Computed values

We ran rMS-RPBEl on orthorhombic MnFe4Pt3Ni4 (Pmmm) and found that its average DOS within approximately ±0.4 eV of the Fermi level is 0.696 states/eV per atom, its spin polarisation in the vicinity of the Fermi level is -47.89 % and its largest on-site spin moment is 3.757 Bohr magnetons.